DFT results

| compound | space group | case | method | surface formation energy [J/m^2] |
|---|---|---|---|---|
| MgGeO3 | C2/m | (100) surface, 21.3 Å film | SevenNet-l3i5+D3(BJ) (machine-learned potential) | 1.02 |
| ordered NbAs0.5P0.5(100) surface | Pmm2, #25 | film thickness 11.8 Å | PET-OMAD-S (machine-learned potential) | 2.38 |